1. unsupported 6-cation-layer (010) slab cleaved from ferroelectric o-HfO2 (Pca21), polar axis [001], HF-covered surfaces (2 HF/26 Å² each): r2SCAN+rVV10 (remark: not checked against measurements) surface stress σs parallel to the 5.04 Å side of the cell (+ tensile, − compressive) -0.98 N/m, surface stress τ transverse to the 5.04 Å unit-cell edge (τ > 0 tensile) -0.49 N/m, absolute shear surface stress along the 5.04 Å lattice vector 0.00 N/m